We ran LAK on r2SCAN geometries on an In atom (bonded to 5 O; 2.74 Å from the defect) at interstitial H (charge -1; as a hydroxyl; nearest metals In at 2.1 Å, In at 2.4 Å, In at 2.4 Å, In at 2.7 Å and In at 2.8 Å) in amorphous In-Ga oxide (In:Ga = 2:1) (remark: such values missed their lab check, which had only other elements; a learned potential made the glass; the structure isn't a minimum in HSE06; it may ionize in a larger cell; metals trap two of the electrons, and in HSE06 such forms are almost never as stable as charge +1) and found that its ¹¹⁵In NMR quadrupolar coupling parameter C_Q is 92 MHz.
When CH3OH* → CH2OH* + H* on Ru(10-15) with 1.2 2,3-dimethylbutadiene molecules per nm² preadsorbed (1.69 nm² cell, dmbd: 2,3-dimethylbutadiene) is calculated with optB88-vdW//rev-vdW-DF2 (remark: not checked against measurements), the reaction energy for separately adsorbed reactants and products is -0.47 eV.
We ran binary-encounter-Bethe (BEB) theory on G0W0 levels//ωB97X-D3(BJ) on gaseous SeMe (name: methylselenium) (remark: not checked against measurements) and found that its total electron-impact ionization cross section Q_ion(10 eV) is 0.259 Å², its total electron-impact ionization cross section Q_ion(12 eV) is 0.892 Å², its total electron-impact ionization cross section Q_ion(15 eV) is 1.98 Å², its total electron-impact ionization cross section Q_ion(20 eV) is 3.83 Å², its total electron-impact ionization cross section Q_ion(30 eV) is 6.20 Å² and its total electron-impact ionization cross section Q_ion(50 eV) is 7.74 Å².
We ran r2SCAN ΔSCF on HSE06 geometries on an O atom (bonded to 1 H at 0.96 Å, 1 Si at 1.68 Å and 1 Hf at 2.24 Å; bonded to the added H; 1.6 Å into the amorphous SiO2 from the interface) at interstitial H (charge +1; 2.0 Å into the amorphous SiO2 from the interface) in a stack of amorphous SiO2 capped with amorphous Hf0.5Zr0.5O2 (remark: atoms' shifts narrowly missed their lab check; one small model of the interface; not converged with the cell's size) and found that its O 1s core-level shift (CLS) referenced to the same atom in the defect-free cell is 3.59 eV.
We ran r2SCAN+rVV10 on the band of the wag of CH2 bonded to C and N (mixed with the umbrella of CH3 bonded to C; 2 modes per cell) at the reacting site before the step O-H* + (O)2Hf(NEtMe)2* → (O)3Hf(NEtMe)* + HNEtMe (earlier: Hf(NEtMe)4 binds at O-H and loses NEtMe as HNEtMe, then the grafted group loses NEtMe as HNEtMe to another O-H) on a-SiO2 terminated by OH at an areal density of 4.1 nm⁻² (1.5 nm² cell) (remark: such values missed their lab check in r2SCAN+rVV10; one small patch, and a learned potential made the glass) and found that its lowest harmonic frequency in the band is 1364 1/cm and its highest harmonic frequency in the band is 1387 1/cm.
When an O atom (bonded to 1 In and 2 Ga at 1.82 to 2.10 Å) (the higher in coupling of 2 such) in amorphous In-Ga-Zn oxide (In:Ga:Zn = 1:4:1) (defect-free, quenched sample 4) is calculated with LAK on r2SCAN geometries (remark: such values missed their lab check; a learned potential made the glass), the ¹⁷O quadrupole coupling constant (C_Q) is 5.83 MHz.
When Sc on Sb's site in rhombohedral Sb2Te3 (R-3m) is calculated with r2SCAN+rVV10, the Bader charge on Sc for defect charge state q = 0 is 1.66 e.
When a Rh-for-Zn substitution in ordered Mg0.5Zn0.5Se (P-4m2) (an ordered alloy) is calculated with r2SCAN+rVV10, the shortest Rh–Se bond length, q = +2 is 2.39 Å, the off-centre displacement of the Rh atom at charge +2 is 0.13 Å, the shortest Rh–Se bond length, q = +1 is 2.45 Å, the off-centre displacement of the Rh atom at charge +1 is 0.02 Å, the shortest Rh–Se bond length, q = 0 is 2.52 Å and the off-centre displacement of the Rh atom at charge 0 is 0.01 Å.
We ran r2SCAN on HSE06 geometries on Au on Si's site in zinc-blende SiGe (F-43m) (an ordered alloy, charge 0, spin 1/2, about Cs symmetry, nucleus: Ge with 3 Si at 2.38 to 2.41 Å and 1 Au at 2.51 Å, with the most spin, mean of 2 alike) (remark: not the lowest state that a search found; the ground state is unsure; sensitive to the k-mesh) and found that its Voronoi spin population of the atom is 0.173 electrons.
When the etch step (*Ge)2(*GeH)Ge(OH) + H2O(g) + NH3(g) → (*Ge)(*GeH)Ge(OH)2 + *GeH + NH3(g) (H2O breaking the Ge-Ge back bond, with NH3 as the proton's relay) on H/Ge(100)-(2×1) with H-Ge-Ge-H dimers (1.28 nm² cell) is calculated with rev-vdW-DF2//r2SCAN+rVV10 (remark: r2SCAN+rVV10 missed its lab check on barriers; a barrierless path may exist), the activation energy Ea with respect to the adsorbed reactant state is 1.72 eV, the ΔE‡ measured from the separated reactants is 0.70 eV and the transition-state energy relative to the adsorbed products is 0.64 eV.
When Al3Sc (Pm-3m) (L12 structure, in shear on (110) along [001], other stresses relaxed) is calculated with r2SCAN, the separation of the aluminum–scandium neighbours most extended by the load when sheared to 0% strain is 2.887 Å, the separation of the aluminum–scandium neighbours most extended by the load when sheared to 1.4% strain is 2.902 Å, the separation of the aluminum–scandium neighbours most extended by the load when sheared to 3.5% strain is 2.924 Å, the separation of the aluminum–scandium neighbours most extended by the load when sheared to 7% strain is 2.965 Å, the separation of the aluminum–scandium neighbours most extended by the load when sheared to 10.5% strain is 3.009 Å and the separation of the aluminum–scandium neighbours most extended by the load when sheared to 14% strain is 3.056 Å.
When an In atom (neighbours O at 2.06, 2.07, 2.13, 2.25, 2.28 and 2.31 Å; nearest metal Ga at 3.01 Å; 6.8 Å from the defect) at an O vacancy holding one H (charge 0; as H on metal; the missing O was bonded to 3 In; nearest metals In at 2.2 Å, In at 2.3 Å, In at 2.4 Å, Zn at 3.2 Å and In at 3.7 Å) in amorphous InGaZnO4 with a low mass density of 4.75 g cm⁻³ is calculated with LAK on r2SCAN geometries (remark: a learned potential made the glass; it may ionize in a larger cell; this form is never the stable one in HSE06), the integrated s spin density within the atom's PAW sphere is 0.003 electrons, the p-orbital spin population in the atom's PAW sphere is 0.000 electrons and the d spin density integrated over the atom's PAW sphere is 0.000 electrons.